Q: What does DFT-PBE give for the (010) surface of WMo (Cmmm) (4.5 Å film)?
A: The surface energy is 2.89 J/m².